At the DFT (r2SCAN) level, W_{Al} in Heusler TiCo2Al (space group Fm-3m) (1 of 8 replaced) shows a substitution energy of 1.95 eV. According to DFT-PBEsol, Cr_{Mn} in V3MnGa2C2 (space group P3m1) (1 of 4 replaced) has a substitution energy of 0.06 eV. At the PET-OMAD-S (machine-learned potential) level, Zn_{Cd} (next to 3 S and 1 Se) in Cd6S4SeTe (space group P1) (1 of 24 replaced) shows a substitution energy of -0.09 eV. According to hybrid DFT (HSE06), Ni_{Pb} in pyrite-type plumbic oxide (1 of 8 replaced) (remark: doubtful: it includes the strain energy of another functional's geometry) has a substitution energy of 2.13 eV. According to N12, Ge_{Si} in La2RhSi3 (space group P6/mmm) (1 of 12 replaced) has a substitution energy of 0.24 eV. According to optPBE-vdW, Sb_{Zn} in BaZnP2O7 (barium zinc diphosphate) (space group P-1) (1 of 4 replaced) (remark: doubtful: it includes the strain energy of another functional's geometry) has a substitution energy of 2.96 eV. At the DFT-PBEsol level, S_{Se} in α-copper indium selenide (1 of 16 replaced) shows a substitution energy of -0.20 eV. According to r2SCAN+SOC, In_{Zn} in Ir2Zn2Ga (space group P4/mbm) (1 of 12 replaced) (remark: doubtful: it includes the strain energy of another functional's geometry) has a substitution energy of 0.25 eV. According to vdW-DF3-opt1, Ga_{Si} in Sr2AgGeSi2 (space group Fmmm) (1 of 8 replaced) (remark: doubtful: it includes the strain energy of another functional's geometry) has a substitution energy of 0.08 eV. According to DFT (LDA), Au_{Pt} in Hf2PtNiSi2 (space group R3m) (1 of 4 replaced) (remark: doubtful: it includes the strain energy of another functional's geometry) has a substitution energy of 1.89 eV. At the DFT-PBEsol level, Al_{Si} (site 3 of 5) in Sn6GeSi5 (space group Pm) (1 of 10 replaced) shows a substitution energy of 0.02 eV. At the DFT (r2SCAN) level, Re substituting for Mn in L12 Mn3Ge (space group Pm-3m) (1 in 24) shows a substitution energy of 0.18 eV.